With DFT (PBEsol), we obtain for a neutral S-on-Se antisite (S<sub>Se</sub>) in tetragonal Rb<sub>4</sub>SSe in P4/mmm (48-atom cell, from the pure elements) a formation energy of 0.04 eV.
Calculations on a neutral Ir-on-Cu antisite (Ir<sub>Cu</sub>) in orthorhombic intermetallic IrNiCu<sub>2</sub>Al<sub>4</sub> in Cmm2 (32-atom cell, from the pure elements) with r2SCAN meta-GGA yield a formation energy of -1.48 eV.
With TM, we obtain for a neutral Hf vacancy (15-fold site) in Hf10PtSb5 in C2 (32-atom cell, from the pure elements) (remark: doubtful: it includes the strain energy of another functional's geometry) a formation energy of 2.50 eV.
Calculations on a neutral missing Pd atom (V<sub>Pd</sub>) in tetragonal intermetallic Ti<sub>4</sub>Pd<sub>4</sub>Zn in I4/mmm (27-atom cell, from the pure elements) with PET-OMAD-S (machine-learned potential) yield a formation energy of 2.39 eV.
With HSE06+D3(BJ), we obtain for a neutral Se-on-Pt antisite (Se<sub>Pt</sub>) (site 1 of 3) in trigonal Pt<sub>5</sub>Se<sub>8</sub>Te<sub>2</sub> in P-3m1 (45-atom cell, from the pure elements) (remark: doubtful: it includes the strain energy of another functional's geometry) a formation energy of 1.75 eV.
Calculations on a neutral missing Mo atom (V<sub>Mo</sub>) (site 2 of 2) in hexagonal MoN (molybdenum nitride) in P6<sub>3</sub>/mmc (32-atom cell, N-rich) with DFT (PBEsol) yield a formation energy of -0.85 eV.
With r2SCAN+rVV10, we obtain for a neutral missing Hf atom (V<sub>Hf</sub>) (11-fold site) in trigonal Hf<sub>6</sub>NiTe<sub>2</sub> (hafnium nickel telluride) in P31m (27-atom cell, from the pure elements) (remark: doubtful: it includes the strain energy of another functional's geometry) a formation energy of 1.57 eV.
With DFT-LDA, we obtain for a neutral missing Ba atom (V<sub>Ba</sub>) (site 1 of 2) in trigonal InBa<sub>3</sub>Sb<sub>2</sub>O<sub>9</sub> in P-3m1 (45-atom cell, from the pure elements) (remark: doubtful: it includes the strain energy of another functional's geometry) a formation energy of 5.97 eV.
With optB86b-vdW, we obtain for a neutral Se-on-P antisite (Se<sub>P</sub>) in rhombohedral GaY<sub>8</sub>P<sub>3</sub>Se<sub>4</sub> in R-3m (32-atom cell, from the pure elements) (remark: doubtful: it includes the strain energy of another functional's geometry) a formation energy of -0.26 eV.
With HSE06 hybrid DFT, we obtain for a neutral O vacancy (site 4 of 4) in MgSiO3 in Imm2 (30-atom cell, from the pure elements) (remark: doubtful: it includes the strain energy of another functional's geometry) a formation energy of 6.59 eV.
With DFT (PBEsol), we obtain for a neutral missing Bi atom (V<sub>Bi</sub>) in a sheet of CaBi<sub>2</sub>S<sub>4</sub> (calcium bismuth sulfide) (28-atom cell, from the pure elements) (remark: doubtful: a reported test of magnetic order or of stability may not show what is said of it) a formation energy of 2.73 eV.
Calculations on a neutral Co-on-Sc antisite in Sc3Co2In4 in P-6 (27-atom cell, from the pure elements) with r2SCAN meta-GGA yield a formation energy of 2.39 eV.